DFT results

[PBEsol+D3(BJ)] K5AuBi2 (R-3m), Rb substituting for K (next to 6 Bi and 8 K), 1 in 20 (remark: doubtful: it includes the strain energy of another functional's geometry): substitution energy E_sub = -0.05 eV
[GGA-PBEsol] hafnium cobalt boride Hf2Co5B4 (Fmmm, no. 69), Mn(Co) defect (site 1 of 3), 1 in 15: average DOS within approximately ±0.4 eV of the Fermi level = 0.533 states/eV per atom